Computed values

r2SCAN+rVV10 gives a surface Si atom (bonded to Si and 2 Ti, and to O and C of the adsorbate; 0.2 Å below the adsorbate-free surface's top heavy atom) beside reacted Mo(CO)6 (split into C6MoO5 (on Si and Ti) and O (on Si and Ti)) on TiSi₂(001) (Strukturbericht C54, clean surface) (adsorption density 0.64 nm⁻²) (remark: the thin slab distorts; the surface is metastable, as it has a lower form; other products may be lower) a Si-Si bond distance of 2.43 Å, a min. Si-Ti bond distance of 2.46 Å, a maximum Si–Ti bond length of 2.69 Å, a length of the Si-O bond to the adsorbed species of 1.76 Å and a length of the Si-C bond to the adsorbed species of 1.82 Å.